Simulation summary

- tetragonal Ga2ZnAg9 (P4/mmm): r2SCAN meta-GGA number of 4d electrons per silver atom in filled states 9.8, centre of gravity of the occupied Ag 4d states with respect to the Fermi energy -5.10 eV, number of 3d electrons per zinc atom in filled states 10, centre of gravity of the occupied Zn 3d states with respect to the Fermi energy -7.72 eV, number of 4s electrons per gallium atom in filled states 1.5, centre of gravity of the occupied Ga 4s states with respect to the Fermi energy -6.39 eV
- monoclinic AuNiNb (C2/m): r2SCAN meta-GGA number of 4d electrons per niobium atom in filled states 4.4, centre of gravity of the occupied Nb 4d states with respect to the Fermi energy -2.68 eV, number of 3d electrons per nickel atom in filled states 8.8, centre of gravity of the occupied Ni 3d states with respect to the Fermi energy -2.11 eV, number of 5d electrons per gold atom in filled states 9.6, centre of gravity of the occupied Au 5d states with respect to the Fermi energy -5.46 eV
- cubic CoVSb (F-43m): r2SCAN meta-GGA number of 5p electrons per antimony atom in filled states 3.8, centre of gravity of the occupied Sb 5p states with respect to the Fermi energy -4.40 eV
- cubic Fr2PCl7 (Fm-3m): r2SCAN+rVV10 number of 3p electrons per phosphorus atom in filled states 2.6, number of 3p electrons per chlorine atom in filled states 5.4, mean energy of the filled chlorine 3p states measured from the valence band edge -2.55 eV
- hexagonal Ga4Co2Hf3 (P-6): r2SCAN meta-GGA number of 5d electrons per hafnium atom in filled states 3.0, centre of gravity of the occupied Hf 5d states with respect to the Fermi energy -2.33 eV, number of 3d electrons per cobalt atom in filled states 7.9, centre of gravity of the occupied Co 3d states with respect to the Fermi energy -1.64 eV, number of 4s electrons per gallium atom in filled states 1.0, centre of gravity of the occupied Ga 4s states with respect to the Fermi energy -7.10 eV
- Ra2BiScO6 (Fm-3m): r2SCAN meta-GGA number of 6s electrons per bismuth atom in filled states 0.9, mean energy of the filled bismuth 6s states measured from the valence band edge -8.50 eV, number of 6p electrons per bismuth atom in filled states 1.1, mean energy of the filled bismuth 6p states measured from the valence band edge -3.73 eV, number of 3d electrons per scandium atom in filled states 1.3, mean energy of the filled scandium 3d states measured from the valence band edge -2.17 eV
- trigonal Na2K3RbAs2 (P3m1): r2SCAN+rVV10 number of 4p electrons per rubidium atom in filled states 6.0, mean energy of the filled rubidium 4p states measured from the valence band edge -11.95 eV, number of 3p electrons per potassium atom in filled states 6.0, mean energy of the filled potassium 3p states measured from the valence band edge -14.75 eV, number of 4s electrons per arsenic atom in filled states 1.8, mean energy of the filled arsenic 4s states measured from the valence band edge -8.61 eV
- tetragonal TlRh2Ce2 (P4/mbm): r2SCAN meta-GGA number of 6s electrons per thallium atom in filled states 1.3, centre of gravity of the occupied Tl 6s states with respect to the Fermi energy -6.94 eV, number of 6p electrons per thallium atom in filled states 1.9, centre of gravity of the occupied Tl 6p states with respect to the Fermi energy -2.08 eV
- tetragonal Bi2ZnSr (I4/mmm): r2SCAN+rVV10 number of 3d electrons per zinc atom in filled states 10, centre of gravity of the occupied Zn 3d states with respect to the Fermi energy -7.78 eV, number of 6s electrons per bismuth atom in filled states 1.8, centre of gravity of the occupied Bi 6s states with respect to the Fermi energy -10.97 eV, number of 6p electrons per bismuth atom in filled states 4.1, centre of gravity of the occupied Bi 6p states with respect to the Fermi energy -2.44 eV
- monoclinic InPbNaCl4 (P2_1/m): r2SCAN+rVV10 number of 6s electrons per lead atom in filled states 2.0, mean energy of the filled lead 6s states measured from the valence band edge -6.50 eV, number of 6p electrons per lead atom in filled states 1.2, number of 5s electrons per indium atom in filled states 1.9, mean energy of the filled indium 5s states measured from the valence band edge -1.86 eV, number of 5p electrons per indium atom in filled states 0.8
- orthorhombic AlZn2BaSi (Imm2): r2SCAN meta-GGA number of 5p electrons per barium atom in filled states 6.0, centre of gravity of the occupied Ba 5p states with respect to the Fermi energy -13.36 eV, number of 3d electrons per zinc atom in filled states 10, centre of gravity of the occupied Zn 3d states with respect to the Fermi energy -7.43 eV, number of 3p electrons per aluminum atom in filled states 2.7, centre of gravity of the occupied Al 3p states with respect to the Fermi energy -3.25 eV
- tetragonal PdCu2GeSe4 (I-42m): r2SCAN meta-GGA number of 3d electrons per copper atom in filled states 9.7, centre of gravity of the occupied Cu 3d states with respect to the Fermi energy -2.47 eV, number of 4d electrons per palladium atom in filled states 9.1, centre of gravity of the occupied Pd 4d states with respect to the Fermi energy -2.44 eV, number of 4s electrons per germanium atom in filled states 1.4, centre of gravity of the occupied Ge 4s states with respect to the Fermi energy -9.75 eV